At the r²SCAN level, Cl₂GdLaO₂ (space group P4mm, tetragonal) shows a formation energy of -3.43 eV atom⁻¹.

According to r²SCAN, Ni₂Sc₄Zn₅ (space group P2/m, monoclinic) has an EFG tensor eigenvalue Vzz for Ni of 6.91 ×10²¹ V/m², an EFG asymmetry parameter η at the Ni site of 0.24, a modulus of the nickel nuclear quadrupole coupling e²Qq/h of 27.1 MHz and a highest-frequency Ni NQR line of 13.7 MHz.